Simulation summary

At the r²SCAN+rVV10 level, an adsorbed Bi 5-mer on clean rutile-type TiO₂(110) (lowest-energy 3D or upright configuration) (remark: depends on the slab's thickness) shows a shortest Bi-Bi internuclear distance in the cluster of 2.95 Å, a shortest bond length to surface O of 2.69 Å, a net Bader charge of the cluster of 0.96 e, a sum of the Hirshfeld spin moments of the cluster atoms of 0.0 Bohr magnetons and a cluster–substrate binding energy excluding the relaxation of the detached cluster (positive = bound) of 2.51 eV.

According to r²SCAN+rVV10, the TiC(100)-supported Bi_6 cluster (bare support) (lowest-energy 3D or upright configuration) has a shortest Bi-Bi internuclear distance in the cluster of 2.98 Å, a shortest bond length to surface C of 2.26 Å, a net Bader charge of the cluster of 0.86 e, a sum of the Hirshfeld spin moments of the cluster atoms of 0.0 Bohr magnetons and a cluster–substrate binding energy excluding the relaxation of the detached cluster (positive = bound) of 7.42 eV.

According to r²SCAN+rVV10, an adsorbed Bi4 cluster on the basal plane of monolayer 1T-SnS₂ (minimum-energy surface-parallel geometry) has a shortest Bi-Bi internuclear distance in the cluster of 2.90 Å, a shortest bond length to surface S of 2.95 Å, a net Bader charge of the cluster of 0.78 e, a sum of the Hirshfeld spin moments of the cluster atoms of 0.0 Bohr magnetons and a cluster–substrate binding energy excluding the relaxation of the detached cluster (positive = bound) of 0.84 eV.

At the GGA-PBEsol level, a 4-atom Bi cluster on θ-TaN(0001) with a full layer of NH in the sites of the next N (lowest-energy 3D or upright configuration) (remark: an idealized termination) shows a shortest Bi-Bi internuclear distance in the cluster of 2.97 Å, a shortest bond length to surface H of 3.01 Å, a net Bader charge of the cluster of 0.04 e, a sum of the Hirshfeld spin moments of the cluster atoms of 0.0 Bohr magnetons and a cluster–substrate binding energy excluding the relaxation of the detached cluster (positive = bound) of 0.26 eV.